DFT results

At the r2SCAN level, V_O near the SiO2/4H-SiC(1-100) interface (4.6 Å into the amorphous SiO2 from interface 2, at a site bonded to 2 Si) (remark: one site in one model; the same calculation in HSE06 missed its lab check) shows a transition level above valence band of 4H-SiC (+1/0) of 1.76 eV.